Relaxed structures from a DFT study of the gas-phase abstraction NbH3Cp2 + Cl → NbH2Cp2 + HCl

They can include metastable forms and fragments. Learned potentials proposed many of the starting structures.

The products' complex (10 C, 1 Cl, 13 H and 1 Nb atoms, doublet), relaxed in ωB97X-D3(BJ):
25
pbc="F F F"
Nb 0.352 -0.07 -0.044
C -1.315 -1.513 0.831
H -2.084 -1.122 1.497
C -1.374 -1.58 -0.589
H -2.212 -1.263 -1.208
C -0.156 -2.151 -1.061
H 0.107 -2.341 -2.101
C 0.652 -2.443 0.071
H 1.642 -2.893 0.052
C -0.062 -2.05 1.235
H 0.289 -2.14 2.261
C -0.71 2.05 -0.054
H -1.508 2.267 0.655
C -0.857 1.476 -1.348
H -1.799 1.191 -1.816
C 0.436 1.357 -1.934
H 0.663 0.958 -2.923
C 1.382 1.867 -1.004
H 2.458 1.924 -1.151
C 0.675 2.292 0.154
H 1.117 2.726 1.048
H 2.063 -0.395 -0.182
H 1.052 0.211 1.56
H 0.02 0.632 2.552
Cl -0.833 1.01 3.497
